Computed values

| Compound | Space group | Functional | Shear modulus [GPa] | Young's modulus [GPa] |
|---|---|---|---|---|
| Co$_8$Mn$_3$Si$_5$ | Pm$\bar{3}$m | DFT-r2SCAN | 128 | 326 |
| Sc2Fe3Al | P63/mmc | DFT-r2SCAN | 67 | 166 |
| NbCsBAsO$_6$ | Pna2$_1$ | DFT-r2SCAN | 29 | 72 |
| tetragonal IrTi | - | DFT-PBEsol | 88 | 236 |